Computed values

According to r2SCAN+rVV10, a bilayer of GaSe-type Ga2SeTe (Te-Ga-Ga-Se from the bottom) on ZrSe2 in AbC AbbA stacking (site letters run upward, cations lowercase and anions uppercase, layers constrained to equal in-plane lattice constants) (remark: not checked against measurements; rough, as the gap is nearly or fully closed) has an interlayer distance between facing atomic planes of 3.303 Å, an electrostatic potential jump from the vacuum below to the vacuum above of -200.3 mV, a rigid-layer shear mode frequency of 14.4 cm⁻¹, an ω_LBM (rigid layers) of 26.8 cm⁻¹ and an electron transfer from the bottom layer to the top layer of -3.54 ×10¹² cm⁻². According to r2SCAN+rVV10, a parallel bilayer of CdI2-type CaCl2 in AbC BcA stacking (sites lettered from the bottom, anions in capitals) has an interlayer distance between facing atomic planes of 2.895 Å, a rigid-layer shear mode frequency of 25.1 cm⁻¹ and an ω_LBM (rigid layers) of 40.2 cm⁻¹. At the r2SCAN+rVV10 level, bilayer PbBr2 with CdI2-type layers stacked antiparallel in AbC AcB order (bottom-up stacking notation, uppercase anions) shows an interlayer distance between facing atomic planes of 2.984 Å, a rigid-layer shear mode frequency of 13.2 cm⁻¹ and an ω_LBM (rigid layers) of 22.1 cm⁻¹. At the optB86b-vdW level, a bilayer of SnSSe (S-Sn-Se from the bottom) on ZrS2 in AbC AcB stacking (sites lettered from the bottom, anions in capitals, strained to a common lattice) (remark: not checked against measurements; sensitive to the choice of valence shells) shows an interlayer distance between facing atomic planes of 2.937 Å. At the DFT-LDA level, a bilayer of GaSe-type GaInS2 (S-Ga-In-S from the bottom) on SnSe2 in AbC AbbA stacking (sites lettered from the bottom, anions in capitals, strained to a common lattice) (remark: not checked against measurements) shows an interlayer distance between facing atomic planes of 2.868 Å, an electrostatic potential jump from the vacuum below to the vacuum above of -294.9 mV, a rigid-layer shear mode frequency of 18.0 cm⁻¹ and an ω_LBM (rigid layers) of 27.9 cm⁻¹. At the rev-vdW-DF2 level, bilayer of CdI2-type ZnBr2 on SnS2 with parallel layers in AbC/AbC stacking (site letters run upward, cations lowercase and anions uppercase, layers constrained to equal in-plane lattice constants) (remark: not checked against measurements; sensitive to the choice of valence shells) shows an interlayer distance between facing atomic planes of 3.116 Å. At the DFT-LDA level, a bilayer of SnSSe (Se-Sn-S from the bottom) on SnSSe (S-Sn-Se from the bottom) in AbC AbC stacking (bottom-up stacking notation, uppercase anions) (remark: not checked against measurements) shows an interlayer distance between facing atomic planes of 2.845 Å, a rigid-layer shear mode frequency of 21.1 cm⁻¹ and an ω_LBM (rigid layers) of 31.0 cm⁻¹. At the optB86b-vdW level, an antiparallel bilayer of Bi2Te3 in AbCaB CbAcB stacking (bottom-up stacking notation, uppercase anions) (remark: not checked against measurements; sensitive to the choice of valence shells) shows an interlayer distance between facing atomic planes of 2.902 Å.